scalar-relativistic r2SCAN gives a free pair of neutral hafnium and mercury atoms (lowest electronic state found, spin-unrestricted) a net number of unpaired spins (0.45 Å apart) of 2, a net number of unpaired spins (0.5 Å apart) of 2, a net number of unpaired spins (0.6 Å apart) of 2, a net number of unpaired spins (0.7 Å apart) of 2, a net number of unpaired spins (0.8 Å apart) of 2 and a net number of unpaired spins (0.9 Å apart) of 4.